initially bare Ge(100), with buckled dimers (p(2×2)), after adsorbing 0.8 HF per nm² (1.28 nm² cell) was studied in r²SCAN+rVV10 (remark: this method missed its lab check on level shifts), where its modification-induced vacuum level shift, measured against the potential deep inside the slab equals 0.28 eV.
the initially bare InP(110) surface at HCl coverage of 6.1 nm⁻² (1.47 nm² surface cell) was studied in rev-vdW-DF2//r²SCAN+rVV10 (remark: a rebuilt layer, which a real surface needn't reach; r2SCAN+rVV10 missed its lab check on level shifts), where its modification-induced vacuum level shift, measured against the potential deep inside the slab equals 0.86 eV.